Formula & Space group & System & Theory & Energy of substitution [eV] \\
\hline
Ta2NbCN2 & Cm & Hf substituting for Ta (site 2 of 4), 1 in 12 & HSE06 & 0.40 \\
cubic strontium yttrium oxide SrY$_{2}$O$_{4}$ & Fd$\bar{3}$m, cubic & point defect $\mathrm{Lu_{Y}}$, 1 out of 8 & r2SCAN+D3(BJ) & 0.05 \\